| Compound | Space group | System | Theory | Remark | Result |
|---|---|---|---|---|---|
| Y6P3TeS2 | C2/m | - | r²SCAN | - | shortest distance from P to its first shell of neighbours 2.705 Å; longest distance from P to its first shell of neighbours 2.835 Å |
| FH4Na5 | R-3m, No. 166 | - | GGA-PBEsol | without LO-TO splitting | top optical phonon 906 cm-1 |
| Mg2AlNbO6 | R3 | - | r²SCAN | - | lowest optical phonon at the zone centre (negative if imaginary) 216.4 cm⁻¹; mean electronic relative permittivity 3.923; long-wavelength refractive index (mean over directions) 1.981; birefringence (extraordinary less ordinary index) -0.012 |
| BCaCu | P-6m2, No. 187 | - | HSE | - | density of states within about 0.2 eV of the Fermi level 0.543 states/eV per atom |
| Na2PtS2 | Immm | - | GGA-PBEsol | - | energy of formation -0.9 eV/atom |
| CeNaS2 | R-3m, No. 166 | in the unit cell of NaCeSe2 | GGA-PBEsol | - | largest spin moment on one atom 0.939 μB |
| O2PbS2SrZn2 | P3m1, No. 156 | - | HSE06+BSE | - | refractive index at 589 nm with excitons 2.613 |
| GeHf | Pnma, No. 62 | - | v2-sregTM | - | density of states within about 0.2 eV of the Fermi level 0.212 states/eV per atom |
| WMo2Se2Te4 | P3m1 | +1% biaxial strain in the (0001) plane | rVV10 | without LO-TO splitting | top optical phonon 276 cm-1 |
| LaSb4Sc4Y3 | I4mm, No. 107 | - | SevenNet-l3i5 (machine-learned potential) | - | energy of formation -0.9 eV/atom |
| Nb5S6Ta | P-31m, No. 162 | +2% isotropic strain within the (0001) plane | GGA-PBEsol | doubtful | energy relative to the unstrained cell 11.07 meV/atom |
| ordered Zr0.5Ti0.5NiGe2 | P4mm, No. 99 | P = 20 GPa | GGA-PBEsol | - | volume 13 Å³/atom |
| Cs2RbAlF6 | Fm-3m | - | DFT-LDA | doubtful: it includes the strain energy of another functional's geometry | energy of formation -3.4 eV/atom |
| AlIn3 | P63/mmc | - | GGA-PBEsol | - | volume 24 Å³/atom |
| IrNaTe2 | P-3m1, No. 164 | - | r²SCAN | - | volume 25 Å³/atom |
| NiCuAl2 | R3m | - | PET-OMat-S (machine-learned potential) | - | energy of formation -0.3 eV/atom |